DFT results

CeOCl in P4/nmm was studied in r²SCAN+U, where its K/G equals 2.00, its longitudinal wave velocity equals 4.81 km s⁻¹, its shear sound velocity equals 2.63 km s⁻¹, its average sound velocity equals 2.94 km s⁻¹, its Debye characteristic temperature equals 327 K and its theoretical minimum κ<sub>L</sub> equals 0.78 W m⁻¹ K⁻¹.